DFT results

Calculations on a C atom (bonded to 3 H and C; C-C 1.53 Å; one of 3 alike) of intact adsorbed W(NtBu)2(NMe2)2 on bare β-Si3N4(0001) (coverage 0.67 per nm²) with HSE06 ΔSCF on r²SCAN+rVV10 geometries (remark: not checked against measurements; the surface is metastable, as it has a lower form; partly dissociated, with a bond stretched by over 18%) yield a core-level C 1s binding-energy shift (relative to C bonded to 3 H and C in gaseous W(NtBu)2(NMe2)2) of 0.17 eV.
Calculations on a C atom (in C8H25N4Zr; bonded to 3 H and N; one of 8 alike) of reacted Zr(NMe2)4 (turned into C8H25N4Zr (with H from the slab, on Hf and O)) on HfO2 (amorphous, 6.7 surface OH per nm²) (adsorbate coverage of 0.84 per nm²) with PBEsol ΔSCF on r²SCAN+rVV10 geometries (remark: not checked against measurements; one small patch, and a learned potential made the glass; other products may be lower) yield a core-level C 1s binding-energy shift (relative to C bonded to 3 H and N in gaseous Zr(NMe2)4, a mean over 8 such atoms) of -0.53 eV.
With PBEsol ΔSCF on r²SCAN+rVV10 geometries, we obtain for a C atom (bonded to H, 2 C and Al; one of 3 alike) of intact adsorbed Al(iPr)3 on α-cristobalite SiO2(101) with 4.9 single silanols per nm² (coverage 0.61 per nm²) (remark: not checked against measurements) a core-level C 1s binding-energy shift (relative to C bonded to H, 2 C and Al in gaseous Al(iPr)3) of -0.85 eV.